formula & system & theory & remark & result \\
\hline
SiH$_4$* decomposition to SiH$_3$* and H* on the (10-15) face of ruthenium carrying 1.8 acetylacetonate groups per square nanometer & 1.69 nm² cell, acac: acetylacetonate & harmonic transition-state theory on rev-vdW-DF2 & this method missed its lab check on clean surfaces' barriers & 300 °C reverse rate constant per site at unit coverages, log10(k/s⁻¹) 10.9; log₁₀ of the reaction probability per gas-surface collision at 300 °C, without blocking by the layer 0.0 \\
surface reaction SiH$_4$(ads) + F(ads) → SiH$_3$(ads) + HF(ads) on Mo(321) bearing 10.8 preadsorbed F per nm² & lateral cell area: 1.11 nm² & harmonic transition-state theory on rev-vdW-DF2 & this method missed its lab check on clean surfaces' barriers; the layer rearranges into a higher form than its reference, and a lower one may exist & 300 °C reverse rate constant per site at unit coverages, log10(k/s⁻¹) 3.9 \\
surface step Rh(CH$_3$)(PF$_3$)$_2$* + H* → Rh(PF$_3$)$_2$* + CH$_4$* on the (100) face of rhodium & - & harmonic transition-state theory on r2SCAN+rVV10//rev-vdW-DF2 & the same calculation in rev-vdW-DF2 missed its lab check on barriers; a ligand is bound by another atom than usual; the barrier may be far too high, as the path may not begin at the reactant's lowest pose & 300 °C reverse rate constant per site at unit coverages, log10(k/s⁻¹) 4.2 \\
the reaction H2* → 2 H* on Ir(211) precovered with 2.2 (MeCp) per nm² & 1.82 nm² cell & harmonic transition-state theory on optB88-vdW//rev-vdW-DF2 & the same calculation in rev-vdW-DF2 missed its lab check on clean surfaces' barriers; the barrier may be too high, as the path starts above the reactants' lowest state; the saddle is mainly another motion than the bond's breaking & 300 °C reverse rate constant per site at unit coverages, log10(k/s⁻¹) -0.1; log₁₀ of the reaction probability per gas-surface collision at 300 °C, without blocking by the layer -3.7 \\
formation of SiHCl$_2$* and Cl* from SiHCl$_3$* on the Ni/Si-terminated NiSi(111) slab with PF$_3$ preadsorbed at a surface density of 2.6 nm⁻² & lateral cell area: 1.16 nm² & harmonic transition-state theory on RPBE//rev-vdW-DF2 & the layer rearranges into a higher form than its reference, and a lower one may exist; the saddle is mainly another motion than the bond's breaking & 300 °C reverse rate constant per site at unit coverages, log10(k/s⁻¹) -3.8; log₁₀ of the reaction probability per gas-surface collision at 300 °C, without blocking by the layer -18.6 \\